Relaxed structures from a DFT study of the gas-phase silylation Ir(cod)Cp + SiH4 → Ir(SiH3)(cod) + CpH; cod: 1,5-cyclooctadiene

They can include metastable forms and fragments. Learned potentials proposed many of the starting structures.

The products' complex (13 C, 21 H, 1 Ir and 1 Si atoms, singlet), relaxed in ωB97X-D3(BJ):
36
pbc="F F F"
Ir 0.17 0.546 0.002
C -0.09 -0.794 1.678
H 0.382 -0.365 2.57
C 0.796 -1.4 0.75
H 1.854 -1.389 1.029
C 0.385 -2.576 -0.141
H -0.31 -3.217 0.424
H 1.275 -3.194 -0.33
C -0.233 -2.153 -1.488
H 0.53 -2.218 -2.275
H -1.039 -2.85 -1.782
C -0.779 -0.735 -1.471
H -0.812 -0.246 -2.45
C -1.748 -0.331 -0.512
H -2.432 0.463 -0.826
C -2.304 -1.289 0.541
H -3.37 -1.067 0.704
H -2.272 -2.319 0.154
C -1.547 -1.181 1.87
H -2.017 -0.396 2.485
H -1.623 -2.117 2.456
C -0.046 2.192 1.419
H -0.42 2.024 2.428
C 1.327 2.101 0.956
H 2.159 1.944 1.645
C 1.42 2.99 -0.287
H 1.466 4.075 -0.062
C 0.073 2.531 -0.852
H -0.271 2.772 -1.86
C -0.838 2.466 0.271
H -1.925 2.54 0.249
Si 2.109 0.176 -1.337
H 2.271 2.741 -0.935
H 2.421 -1.247 -1.661
H 2.069 0.864 -2.667
H 3.37 0.661 -0.692

An intermediate (13 C, 21 H, 1 Ir and 1 Si atoms, singlet), relaxed in ωB97X-D3(BJ):
36
pbc="F F F"
Ir 0.534 0.195 -0.659
C 1.408 1.354 0.915
H 2.398 1.698 0.596
C 0.3 2.074 0.415
H 0.548 2.899 -0.257
C -1.033 2.24 1.14
H -1.44 3.234 0.903
H -0.863 2.24 2.227
C -2.064 1.173 0.741
H -2.616 1.516 -0.147
H -2.821 1.044 1.536
C -1.458 -0.177 0.417
H -2.051 -0.8 -0.259
C -0.477 -0.808 1.162
H -0.364 -1.878 0.998
C 0.129 -0.253 2.441
H -0.616 0.358 2.97
H 0.354 -1.097 3.111
C 1.419 0.549 2.201
H 1.625 1.217 3.059
H 2.27 -0.149 2.147
C -0.441 -2.458 -1.72
H -1.47 -2.557 -2.073
C 0.177 -3.246 -0.778
H -0.278 -4.069 -0.222
C 1.511 -2.74 -0.577
H 2.245 -3.148 0.123
C 1.733 -1.681 -1.451
H 2.702 -1.239 -1.681
C 0.478 -1.403 -2.144
H 0.459 -1.018 -3.168
Si -0.71 1.312 -2.272
H -1.036 2.734 -1.958
H -2.027 0.63 -2.466
H 1.55 0.915 -1.652
H -0.074 1.339 -3.619
